Crystal	Space group	Theory	Result
WMo4	I4/m, tetragonal	r²SCAN	n(W 5d) per atom summed over filled states 4.8; occupied W 5d band center relative to the Fermi level -3.10 eV; n(Mo 4d) per atom summed over filled states 5.2; occupied Mo 4d band center relative to the Fermi level -3.02 eV
Zn3TeO6	C2/c, monoclinic	r²SCAN	n(Zn 3d) per atom summed over filled states 9.9; barycentre of the filled part of the Zn 3d band referenced to the valence band edge Ev -4.29 eV; n(Te 5s) per atom summed over filled states 0.7; barycentre of the filled part of the Te 5s band referenced to the valence band edge Ev -9.93 eV; n(Te 5p) per atom summed over filled states 1.2; barycentre of the filled part of the Te 5p band referenced to the valence band edge Ev -5.71 eV